[r2SCAN on HSE06 geometries] theta-Al2O3 (C2/m), H(i)-Mg(Al), charge -1, spin 1/2, on the Al site with 6 O at a mean 1.93 Å, about C1 symmetry, nucleus: O with 3 Al at 1.79 to 1.95 Å and 1 Mg at 2.07 Å, 2.3 Å from the atom with the most spin (remark: this charge is never the stable one; in a test radical the isotropic part was over 25% off the all-electron value): a_iso(¹⁷O) = -32.2 MHz, anisotropic ¹⁷O hyperfine coupling constant b (A∥ = a + 2b) = -5.74 MHz
[r2SCAN] In-Ga-Zn oxide (amorphous, 5:1:6 metal atomic ratio), O atom (neighbours Zn at 1.94 Å (which has 3 O), Zn at 1.98 Å (4 O), Zn at 1.98 Å (4 O), In at 2.16 Å (5 O); 3.17 Å from the defect) at an O vacancy (charge +2; the missing O was bonded to 1 In and 2 Zn; nearest metals In at 2.2 Å, Zn at 2.7 Å, Zn at 2.8 Å, Zn at 2.8 Å and Zn at 3.0 Å) (remark: not checked against measurements; a learned potential made the glass; includes a lasting rearrangement of the glass; without the cell's charged background, about 0.2 eV higher per unit of positive charge; with the core hole its sign may differ): initial-state chemical shift of the O 1s binding energy from its mean in the defect-free film = 0.51 eV, initial-state O 1s core-level binding energy shift relative to the same atom in the defect-free structure = 0.39 eV
[HSE06] wurtzite GaN (P63mc), B on Ga's site next to Zn on Ga's site, charge 0, spin 1/2, about C1 symmetry, nucleus: Ga with 4 N at 1.92 to 1.94 Å, 1.94 Å from the atom with the most spin: ⁶⁹Ga nuclear quadrupole coupling eQV_zz/h = 12.5 MHz, η = 0.19, Voronoi spin population of the atom = -0.003 electrons, atomic s spin population ρ_s (PAW sphere) = -0.005 electrons, atomic p spin population ρ_p (PAW sphere) = -0.010 electrons, d-orbital spin population in the atom's PAW sphere = 0.010 electrons
[HSE06-D3(BJ)//r2SCAN+rVV10 with a ωB97M-V cluster correction] α-cristobalite SiO2(101) at a single-silanol coverage of 4.9 groups/nm², etch step (*O)3Si(CH3) + HF(g) + H2O(g) → (*O)3SiF + CH4(g) + H2O(g) (HF replacing CH3, with H2O as the proton's relay), 1.63 nm² cell (remark: r2SCAN+rVV10 missed its lab check on barriers; a higher saddle may lie on the way; a lower path may exist; other bonds change too): E_act (adsorbed reactants → TS) = 2.23 eV, ΔE‡ measured from the separated reactants = 0.97 eV, backward activation energy E_a,b (adsorbed products as reference) = 2.76 eV
[r2SCAN ΔSCF on r2SCAN+rVV10 geometries] bare (101) surface of anatase TiO2, I atom (bonded to Si, and to Ti of the surface; one of 2 alike) of intact adsorbed SiH2I2, coverage 0.86 per nm² (remark: not checked against measurements; at best metastable, as a reacted form is lower): I 3d5/2 core-electron binding energy shift (ΔCEBE) relative to I bound to Si in an isolated SiH2I2 molecule = -0.43 eV, initial-state contribution to the iodine 3d5/2 chemical shift from iodine bonded to silicon in SiH2I2 vapour = 0.78 eV, final-state effect on the I 3d5/2 core-electron binding energy shift from I bonded to Si in gaseous SiH2I2 = -1.21 eV
[dielectric-dependent range-separated hybrid r2SCAN] an adatom of Ta on free-standing monolayer 2H-MoS2 (remark: the adatom has sunk in, nearly as a split interstitial; the same atoms are lower as another defect; such values missed their lab check): acceptor ionization energy (0/1-) = 2.38 eV, (0/1-) level's depth below the conduction band minimum = 0.37 eV, (0/-1) transition level referenced to vacuum = -4.27 eV
[r2SCAN+rVV10//rev-vdW-DF2] the reaction SiCl4* → SiCl3* + Cl* on Co/Si-terminated CoSi(100) precovered with 3.4 PF3 per nm², 1.17 nm² cell (remark: the same calculation in rev-vdW-DF2 missed its lab check on clean surfaces' barriers; any barrier to entering the layer is left out; DFT didn't follow the whole path; the slab's lower magnetic state isn't used): E_a,app (from the gas-phase reactant) = -0.39 eV
[HSE06] Si monovacancy near the interface between HfO2 and Si(001), 8.5 Å into the Si from interface 2, the lower (001) face of Si against HfO2, at a site bonded to 4 Si (remark: one site in one model; a nearby site is lower; a lower state of another sort isn't counted; this method missed its lab check): effective electron correlation energy, U_eff, of the defect in charge state +1 = 0.35 eV, effective electron correlation energy, U_eff, of the defect in charge state 0 = 0.66 eV, effective electron correlation energy, U_eff, of the defect in charge state -1 = 0.29 eV
[HSE06] tetragonal rutile SnO2, Ni(Sn), charge -1, spin 3/2, about D2h symmetry, nucleus: Sn with 6 O at 2.03 to 2.09 Å, 3.68 Å from the atom with the most spin, mean of 4 alike (remark: the ground state is unsure; the isotropic part lacks core polarization): a_iso(¹¹⁹Sn) = -2.01 MHz, axial component b of the tin-119 hyperfine tensor (A∥ = A_iso + 2b) = -1.69 MHz
[r2SCAN on r2SCAN+rVV10 geometries] hydroxylated hexagonal La2O3(0001), with 10.0 OH per nm², C atom (in C6H16N2Zr; bonded to 2 H, N and C; one of 2 alike) of the adsorbed product of the step O-H* + O-Zr(NEtMe)3* → (O)2Zr(NEtMe)2* + HNEtMe (earlier: Zr(NEtMe)4 binds at O-H and loses NEtMe as HNEtMe), coverage 0.83 per nm² (remark: one of several forms of this termination; the surface is metastable, as it has a lower form; the product may have lower forms): C Bader charge (ground state) = 0.37 e, range (max − min) of C 1s shifts over like atoms in the initial-state approximation = 0.17 eV
[r2SCAN+rVV10 with HSE06 band edges] MgZnSe2 (P-4m2), Ta on Zn's site, an ordered alloy, in the growth that favours it most, with chemical potentials relative to the elements of -0.11 eV for Ta and -0.21 eV for Zn (remark: not checked against measurements): E_form at the VBM (q = +2) = -0.54 eV, E_form at the VBM (q = +1) = 0.70 eV, E_form at the VBM (q = 0) = 3.45 eV, E_form at the VBM (q = -1) = 6.30 eV, formation energy (E_F = E_g/2) = 2.17 eV
[transition-state theory on r2SCAN+rVV10] bare InP(110), reaction H2Se(g) → SeH* + H* (dissociative adsorption; SeH goes to the In atom and H to the P atom) at two bonded surface atoms (bare In and bare P), 1.47 nm² cell (remark: this method missed its lab check on barriers): common logarithm of the barrier-crossing frequency per free site, in s⁻¹, from the gas at 1 Torr and 400 °C = 4.2, common logarithm of the barrier-crossing frequency per free site, in s⁻¹, from the gas at 1 Torr and 550 °C = 4.0, common logarithm of the barrier-crossing frequency per free site, in s⁻¹, from the gas at 1 Torr and 700 °C = 3.8, log10 of the rate constant in s⁻¹ from the adsorbed state at 400 °C = 8.4, log10 of the rate constant in s⁻¹ from the adsorbed state at 550 °C = 9.3, log10 of the rate constant in s⁻¹ from the adsorbed state at 700 °C = 9.9
[r2SCAN ΔSCF] In-Ga-Zn oxide (amorphous, 2:3:1 metal atomic ratio), In atom (with a share of the trapped electrons; neighbours O at 2.16, 2.21 and 2.33 Å; H at 1.91 Å; nearest metal Ga at 2.55 Å; 1.74 Å from the defect) at an O vacancy holding one H (charge -1; as H on metal; the missing O was bonded to 2 In, 1 Ga and 1 Zn; nearest metals In at 1.7 Å, Zn at 2.2 Å, Ga at 2.3 Å, In at 3.1 Å and Ga at 3.4 Å) (remark: not checked against measurements; a learned potential made the glass; it may ionize in a larger cell; metals trap two of the electrons, and in HSE06 such forms are almost never as stable as charge +1; without the cell's charged background, about 0.2 eV higher per unit of positive charge): In 3d core-level binding energy shift relative to the In average in the defect-free film = -0.41 eV
[PBEsol on HSE06 geometries] cubic diamond (C), C(i)-As(C), charge 0, spin 1/2, about Cs symmetry, nucleus: C with 4 C at 1.45 to 1.59 Å, 2.27 Å from the atom with the most spin, mean of 2 alike (remark: its atoms moved far from the named sites): isotropic ¹³C hyperfine coupling constant = 27.9 MHz, ¹³C anisotropic hyperfine parameter b (A∥ = a + 2b) = 3.34 MHz, Voronoi spin population of the atom = 0.028 electrons
[RPBE-D3//r2SCAN+rVV10] ZrCl4 on the bare GaP(110) surface, coverage 0.80 per nm², intact (remark: the same calculation in r2SCAN+rVV10 missed its lab check): binding energy to the surface (negative if bound) = -1.12 eV
[HSE06 (relaxed in HSE06)] Cl on O's site in amorphous Ga2O3, at an O site originally bonded to Ga at 1.81 Å, Ga at 1.89 Å, Ga at 1.90 Å (remark: a learned potential made the glass; not checked against measurements; one site in one model; includes a lasting rearrangement of the glass): reaction energy ΔE for V_O (charge 0) + ½Cl2 → filled site (charge +1) with E_F at the conduction band minimum (negative if favourable) = -0.32 eV
[HISS] missing O atom with 2 F atoms added, near the boundary of amorphous La2O3 on amorphous HfO2, 0.5 Å into the amorphous HfO2 from interface 1 (remark: one site in one model; a lower structure may be missing; includes a wider rearrangement of the stack; not checked against measurements): ΔE of the passivation reaction with F2 molecules as reference, E_F = midgap of a-La2O3 (ΔE < 0 exothermic) = -9.29 eV, energy of the passivation reaction with 2 HF that releases H2 (negative = exothermic), E_F at midgap of amorphous La2O3 = -3.21 eV
[r2SCAN+rVV10] glassy Nb2O5, reaction Nb-O + H2S → Nb-SH + H-O of one molecule with one Nb-O bond, at one 3.39 Å bond picked for a low transition state, with the attacked Nb bonded to 5 O, and the leaving O to 2 Nb at angles of 113° and 134° to the bond (remark: barely checked against measurements; a learned potential made the glass; other bonds change too; probably about 0.2 eV too low, to judge by coupled cluster on molecules; the search is unsure in glasses with a metal; the attacked bond doesn't fully break; a higher saddle may lie on the way): transition-state energy above the molecule's lowest state beside the bond = 0.23 eV
[PBEsol] non-crystalline Ti48Si12O40, melt-quenched (remark: a learned potential made the glass): shortest d(Si–Si) = 2.28 Å, min. Si-to-O NN distance = 2.67 Å, min. Si-to-Ti NN distance = 2.39 Å, shortest d(O–O) = 2.40 Å, min. O-to-Ti NN distance = 1.81 Å, shortest d(Ti–Ti) = 2.55 Å
[HSE06] Al2O3 on (001) silicon, O atom (bonded to 1 H at 0.98 Å and 2 Al at 1.86 to 1.93 Å; bonded to the added H; 2.3 Å into the amorphous Al2O3 from the interface) at an O vacancy with added 2 H (charge +2; 1.0 Å into the amorphous Al2O3 from the interface) in a stack (remark: one small model of the interface; includes a wider rearrangement of the stack; the passivant doesn't stay bonded at the defect): O IAO charge (ground state) = -0.77 e
[optB88-vdW//rev-vdW-DF2] adsorbed SiFI2 on ZrSi2(021) (axes c < a < b) with Si termination (remark: the same calculation in rev-vdW-DF2 missed its lab check): E_f (vs. HF(g), SiH4(g), HI(g), H2(g)) = -3.91 eV
[r2SCAN-D4//ωB97X-D3(BJ)] the gas-phase ion-pair formation e⁻ + Rh(NMe2) → Rh⁻ + NMe2⁺ (rearranged) + e⁻ (remark: not checked against measurements; an atom's spin-orbit lowering may be too small): thermodynamic threshold energy at 0 K = 7.23 eV
[PBEsol ΔSCF on r2SCAN+rVV10 geometries] am-InGaZnO4 with a surface OH concentration of 6.9 per nm², C atom (bonded to 3 H and Pt; one of 3 alike) of intact adsorbed Pt(MeCp)Me3, coverage 0.86 per nm² (remark: its lab check passed, but had no case like this; one small patch, and a learned potential made the glass; the surface is metastable, as it has a lower form; partly dissociated, with a bond stretched by over 18%; a bond of the surface opens): C 1s binding energy (referenced to the vacuum level of the adsorbate-free surface, calibrated to one measured line) = 288.86 eV
[HSE06 on r2SCAN+rVV10 geometries] P21/c HfO2 with N and F substituting for 1.56% and 1.56% of the anions respectively, stress-free, Hf32O62NF cell (remark: not checked against measurements): energy relative to the polar orthorhombic Pca2_1 phase = -73.0 meV per formula unit